PtPdSi₂ (space group P2₁/m), under biaxial strain of -2% in the (001) plane
functional: DFT-PBEsol
lattice constant a: 5.434 Å
lattice constant b: 3.479 Å
lattice constant c: 6.107 Å
density: 10.29 g/cm³
mean distance to the nearest neighbour: 2.413 Å
shortest distance from Si to its first shell of neighbours: 2.405 Å

Sr₂OsGaO₆ (space group Fm3̄m)
functional: DFT-r2SCAN
remark: not the ground state
volume: 12.0 Å³/atom